Compound	Space group	Functional	Remark	Undoped Seebeck coefficient with scattering by density of states (600 K) [μV/K]	Undoped Seebeck coefficient with scattering by density of states (900 K) [μV/K]
GeRuSe	Pmn21	r2SCAN with spin–orbit coupling	The undoped crystal's own electrons and holes change the coefficient by 10 μV/K or more up to 10¹⁸ per cm³ at 600 K and up to 10²⁰ at 900 K, and the second set's often at heavier doping and lower temperature too. Those values, of which some even have their sign reversed, hang on the gap, and on giving electrons and holes the same relaxation time. r2SCAN usually makes a gap too narrow. HSE06 gives these bands a gap of 1.10 eV	-448	-326